crystal & space group & theory & absolute value of the nuclear quadrupole coupling constant of gallium [MHz] & highest Ga NQR frequency [MHz] \\
\hline
Ba8In2Ga & C2/m, #12 & r²SCAN & 10.1 & 5.07 \\